Calculated properties

compound, system, method, remark, Hirshfeld moment of Nb [μB], net spin moment [μB]
Nb adatom on suspended graphene with a double vacancy in which 4 of the edge carbons are substituted by N, at its adsorption site, r²SCAN+rVV10, the spin state depends on the k-mesh, 1.74, 2